Calculated properties

amorphous InGaZnO4, Zn atom (bonded to 4 O; 2.74 Å from the defect) at interstitial H (charge -1; as H on metal; nearest metals In at 1.8 Å, In at 2.0 Å, Ga at 2.7 Å, Zn at 2.7 Å and Zn at 3.0 Å)
functional: LAK on r2SCAN geometries
remark: such values missed their lab check; a learned potential made the glass; usually not the lowest form at this charge; includes a lasting rearrangement of the glass
QCC C_Q for Zn-67: 18.0 MHz